K₂PdC₂ in P3̄m1, under biaxial strain of -2.25% in the (101̄0) plane, other dimensions fixed
functional: r2SCAN
energy relative to the unstrained cell: 13.66 meV/atom
mean in-plane stress, positive in tension: -4.204 GPa

AlCu in P4/mmm, +1.5% biaxial strain in the (001) plane
functional: PBEsol
remark: doubtful
energy relative to the unstrained cell: 2.664 meV/atom

Sc₄InN₅ in R3̄m, (0001) biaxial strain, ε = +1.6%
functional: PET-MAD-S 1.6+D3(BJ) (machine-learned potential)
energy relative to the unstrained cell: 8.431 meV/atom
mean in-plane stress, positive in tension: 7.191 GPa

SiGe in P3m1, -0.5% [11̄00] uniaxial strain
functional: PBE
energy relative to the unstrained cell: 0.248 meV/atom
uniaxial stress, positive in tension: -0.715 GPa

alpha-alumina in R3̄c, (0001) biaxial strain, ε = -2.4%
functional: MACE-MPA-0 (machine-learned potential)
energy relative to the unstrained cell: 18.12 meV/atom
mean in-plane stress, positive in tension: -14.44 GPa

Al₄As₃Sb in R3m, (0001) biaxial strain, ε = -1%
functional: PBE
energy relative to the unstrained cell: 2.238 meV/atom
mean in-plane stress, positive in tension: -1.414 GPa

SiWO₅ in Pm, (001) biaxial strain, ε = +0.5%
functional: PBEsol
energy relative to the unstrained cell: 0.014 meV/atom
mean in-plane stress, positive in tension: 0.400 GPa

CaScGa₈ in C2/m, [001], [010] shear strain component = +2.25%
functional: PBEsol
energy relative to the unstrained cell: 0.652 meV/atom
shear stress: 0.484 GPa

alpha-Ta2C in P-3m1, +1.2% biaxial strain in the (0001) plane
functional: PET-MAD-S 1.6 (machine-learned potential)
energy relative to the unstrained cell: 5.914 meV/atom
mean in-plane stress, positive in tension: 5.759 GPa

In₅GaN₆ in P3m1, (0001) biaxial strain, ε = +3%
functional: PBEsol
energy relative to the unstrained cell: 19.84 meV/atom
mean in-plane stress, positive in tension: 6.988 GPa

cubic barium titanate in Pm3̄m, (001) biaxial strain, ε = +0.8%
functional: r2SCAN
energy relative to the unstrained cell: 1.718 meV/atom
mean in-plane stress, positive in tension: 2.661 GPa

TiSi₂O₆ in C2, (100) biaxial strain, ε = -1%
functional: rigid-ion Morse (force field)
energy relative to the unstrained cell: 0.490 meV/atom
mean in-plane stress, positive in tension: -0.557 GPa